Computed values

formula	system	method	remark	¹⁷O QCC (C_Q) [MHz]
amorphous form of InGaZnO4	O atom (bonded to 1 In and 3 Zn; 3.96 Å from the defect) at an O vacancy holding two H (charge +2; as one H on metal and a hydroxyl; the missing O was bonded to 3 In and 1 Zn; nearest metals Zn at 1.7 Å, In at 2.2 Å, In at 2.3 Å, In at 2.5 Å and Zn at 3.0 Å)	HSE06 on r²SCAN geometries	such values missed their lab check; a learned potential made the glass; the sign means little, as η is near 1	-1.42